Computed values

According to PBEsol, a neutral Fe vacancy in CaFe2Ni3 (P6/mmm) (relative to the pure elements, supercell of 36 atoms) has a formation energy E_f of 0.9 eV.

At the HISS level, the (11-20) surface of VTa2NbC4 (R3m) (4.6 Å film) shows an electronic DOS in a window of about ±0.2 eV centered on the Fermi energy of 0.260 states/eV per atom.

At the MACE-MPA-0 (machine-learned potential) level, Cu2Ru3O8 (C2/m) (remark: doubtful: it relaxed to a cell whose proportions differ from the given one's by over 8%) shows a polycrystalline shear modulus in the Voigt-Reuss-Hill approximation of 30.95 GPa, a Hill-averaged Young's modulus of 84.72 GPa, a Poisson's ratio (Hill) of 0.369, an isotropic aggregate VP of 4.861 km/s, a transverse sound velocity vt of the polycrystalline aggregate of 2.216 km/s and a Debye temperature ΘD from the average sound velocity of 331.3 K.

According to r²SCAN+SOC, Mg5PdAg4(101) (P4/mmm) (d_slab = 12.7 Å) has a WF of 3.7 eV.

At the HSE06 level, a neutral In vacancy (site 1 of 2) in TlIn4I5 (R-3m) (30 atoms per supercell) shows a calculated largest Eg near the Fermi energy of 1.928 eV and a calculated gap between the highest occupied and lowest unoccupied levels of 0.000 eV.

At the N12-SX level, a neutral In vacancy in Sc2In2GaN5 (R-3m) (30 atoms per supercell) (remark: doubtful: the moment doesn't fit the electron count, so bands are partly filled on this k-mesh) shows a calculated largest Eg near the Fermi energy of 2.139 eV, a calculated gap between the highest occupied and lowest unoccupied levels of 0.000 eV, a net spin magnetisation per cell of 1.444 μB and a maximum site-projected spin moment of 0.517 μB.

At the PBEsol level, Ca2Mg2Cu(11-20) (R-3m) (d_slab = 7.8 Å) shows a WF of 3.4 eV.

At the HSE06 level, the (11-20) surface of KAgF6 (R-3m) (11.5 Å film) shows a VBM depth below vacuum of 11.4 eV.